First-principles data

DFT-HSE06 gives a pair made of Sn at the In position and a missing In atom (SnIn–VIn) in bixbyite diindium trioxide (charge -1, spin 1/2, on the In site with 6 O at a mean 2.18 Å and the In site with 6 O at a mean 2.19 Å, about C1 symmetry, nucleus: In with 6 O at 2.11 to 2.24 Å, 2.23 Å from the atom with the most spin) (remark: this charge is never the stable one; the isotropic part lacks core polarization) a principal ¹¹⁵In hyperfine value (smallest in size) of -142 MHz, a principal ¹¹⁵In hyperfine value (middle in size) of -143 MHz and a principal ¹¹⁵In hyperfine value (largest in size) of -144 MHz.